Crystal & Symmetry & System & Theory & Remark & Result & experiment \\
\hline
rhombohedral bismuth ferrite (BiFeO$_3$) & No. 160 & at 16 gigapascals & r2SCAN & - & net moment 0.7 μB/atom & BiFeO3 (perovskite): saturation moment per atom 0.01 μB (in a saturating field, 5 K, weak ferromagnetism of canted antiferromagnet, epitaxial film, SQUID magnetometry) \\
rutile HfO2 & P42/mnm & +2.4% uniaxial strain along [100] & WC & - & calculated band gap 3.9 eV & unstrained HfO2 (amorphous): band gap 5.7 eV (electron energy loss spectroscopy) \\
rhombohedral scandium gallium oxide (ScGaO$_3$) & No. 155 & 12% unlike-species pairs, R32 ordering & PBEsol & - & energy relative to the R3c order -2.786 meV/atom & - \\
orthorhombic ZrMoSiGe & No. 47 & - & PBEsol & - & density of states within about 0.2 eV of the Fermi level 0.556 states/eV per atom; mean Fermi velocity 5.462 10⁵ m/s & - \\
PtPd3Si4 & R3 & - & r2SCAN & - & energy of formation -0.3 eV/atom & - \\
orthorhombic CoNi intermetallic & No. 74 & - & PBEsol & - & volume 10 Å³/atom & - \\
WMoSe4 & P-6m2 & +2% biaxial strain in the (0001) plane & rev-vdW-DF2 & - & lattice constant a 3.368 Å; lattice constant c 12.94 Å; density 7.781 g/cm³; mean distance to the nearest neighbour 2.556 Å; shortest distance from Mo to its first shell of neighbours 2.553 Å; longest distance from Mo to its first shell of neighbours 2.553 Å & - \\
tetragonal Y$_2$RhZn intermetallic & No. 123 & -3% biaxial strain parallel to (001) & WC & - & volume 20 Å³/atom & - \\
rhombohedral yttrium aluminum oxide (YAl$_3$O$_6$) & No. 146 & keeping the ScAl$_3$O$_6$ lattice & PBEsol & - & calculated smallest direct gap 5.462 eV & - \\
lithium nitrate (LiNO₃) & R3̄c, No. 167 & - & r2SCAN & - & volume 9 Å³/atom & - \\
platinum diselenide (PtSe$_2$) & - & ultrathin sheet, -0.75% in-plane biaxial strain & GFN1-xTB (tight binding) & without LO-TO splitting & top optical phonon 220 cm-1 & - \\
rhombohedral potassium indium tantalum chloride (K$_4$InTaCl$_{12}$) & No. 166 & - & PET-MAD-S 1.6 (machine-learned potential) & - & energy of formation -1.9 eV/atom & - \\